Compound; Symmetry; Case; Functional; Remark; Result
monoclinic magnesium tin zinc oxide (MgSn3Zn2O6); Cm, #8; neutral tin vacancy (site 3 of 3), pure-element reservoirs, 24-atom supercell; HSE06+D3(BJ); doubtful: it includes the strain energy of another functional's geometry; defect formation enthalpy ΔHf 4.8 eV
orthorhombic calcium magnesium oxide (Ca3MgO4); Pmmm, #47; neutral magnesium vacancy, pure-element reservoirs, 32-atom supercell; MS-B86bl; doubtful: it includes the strain energy of another functional's geometry; defect formation enthalpy ΔHf 7.1 eV
TaNb2WS8; P-6m2; Se substituting for S (site 3 of 4), 1 in 32; OFR2; doubtful: the cells may differ in a second way, such as a distortion that only some of them made, so their differences needn't come from the stated change; average DOS within approximately ±0.4 eV of the Fermi level 0.503 states/eV per atom
HNiOCl; R3m; (010) surface, 9.7 Å film; HISS; -; CBM depth below vacuum 3.1 eV
TaN; P-62m; Lu substituting for Ta (6-fold site), 1 in 18; GGA-PBEsol; -; energy of substitution -0.7 eV
Gd3YO6; R-3; Ti substituting for Y (site 2 of 2), 1 in 4; r²SCAN; doubtful: the run may have ended in a false, metastable or unconverged electronic or spin state; "calculated largest energy gap near the Fermi level 3.790 eV; calculated occupied-unoccupied gap 0.000 eV"
rhombohedral Sc4Pd2Al intermetallic; R-3m, #166; -; rev-vdW-DF2; -; average DOS within approximately ±0.2 eV of the Fermi level 0.876 states/eV per atom
tetragonal sodium aluminum selenide (NaAlSe2); I-42d, #122; (110) facet, d_slab = 7.0 Å; r²SCAN; -; specific surface energy 0.5 J/m^2
tetragonal Ti2Al3 intermetallic; I4/mmm, #139; (100) facet, d_slab = 8.3 Å; r²SCAN; -; "avg. NN distance rNN 2.716 Å; film thickness (nucleus to nucleus) 6.769 Å; shortest interatomic distance 2.620 Å"
tetragonal nickel zirconium germanide (Ni2ZrGe2); I4/mmm, #139; -; r²SCAN; -; "lattice parameter a 3.836 Å; unit cell dimension c 9.953 Å"
trigonal iridium cobalt lead oxide (IrCoPbO6); P312, #149; -; PBEsol+U; -; average DOS within approximately ±0.4 eV of the Fermi level 0.576 states/eV per atom
orthorhombic SiSe2; Ibam, #72; vanadium replacing silicon, 1 out of 12; r²SCAN+D3(BJ)-ATM; doubtful: it includes the strain energy of another functional's geometry; energy of substitution -0.3 eV
Sn3As2Se6; P-3; -; r²SCAN; -; "lattice parameter a 7.296 Å; unit cell dimension c 6.809 Å"
Th2S2SeH2; -; ultrathin sheet; HSE; -; "lattice parameter a 4.015 Å; thickness t measured between outermost atomic centres 7.253 Å"
rhombohedral HgZn4STe4 (11-20) surface; R3m, #160; d_slab = 8.5 Å; r²SCAN; -; specific surface energy 0.2 J/m^2
cubic calcium zinc nitride (Ca3ZnN); Pm-3m, #221; -; HSE12s; -; calculated band gap Eg 0.0 eV